DFT results

[SOGGA] Cu1 Fe1 Ir6 in P4/mmm, uniaxial [110] strain of -1.2%: net magnetization = 0.00 μB per atom
[HSE06] Fe1 K1 Se2 in C2/c, +0.75% equibiaxial strain in (001): net magnetization = 0.00 μB per atom
[WC] Al3 Ga1 Mn4 in Pmmm, FM: net magnetization = 1.21 μB per atom
[TPSSh] Cu1 O6 Ta2 in P4₂/mnm: net magnetization = 0.11 μB per atom